SiS2 (Pa-3) / rVV10 / energy difference ΔE with respect to the P6322 phase 209.9 meV per atom